DFT results

Calculations on CrB-type ScSi with rev-vdW-DF2 yield a nearest-neighbor Sc-Sc distance of 3.298 Å, a closest Sc-Si contact of 2.753 Å and a nearest-neighbor Si-Si distance of 2.443 Å.